DFT results

Crystal, Symmetry, System, Theory, Result
rhombohedral Al1 B1 N2, #160, +2.25% shear strain between [1-100] and [0001], r²SCAN, mean NN distance 1.650 Å; distance from nitrogen to the closest atom in its first coordination shell 1.519 Å; distance from N to its farthest first-shell neighbor 1.875 Å
cubic Ca1 F6 K2 Mg1, #225, on the lattice of Rb2CaMgF6, r²SCAN, mean NN distance 2.226 Å; mean distance between the potassium site and the 12 closest atoms 3.001 Å
tetragonal Al2 As1 In2 Sb3, #115, on the lattice of In2Al2PSb3, r²SCAN, mean NN distance 2.651 Å; mean distance between the arsenic site and the 4 closest atoms 2.646 Å
cubic La1 Li1 Pt1 Sn1, #216, on the lattice of LiScPtSn, r²SCAN, mean NN distance 2.809 Å; mean distance between the lanthanum site and the 8 closest atoms 2.809 Å